Experimentally, GaN (wurtzite, P63mc) has a band gap of 3.4 eV (at Γ). We ran DD-r2SCANH on rock-salt gallium(III) nitride and found that its theoretical widest gap near the Fermi level is 2.197 eV and its theoretical gap between filled and empty levels is 2.197 eV.
When a neutral vacant phosphorus site (site 2 of 3) in Al5GaP6 in P-4m2 (48 atoms/cell) is calculated with DD-r2SCANH (remark: doubtful), the theoretical widest gap near the Fermi level is 1.199 eV and the net spin moment of the cell is 1 μB.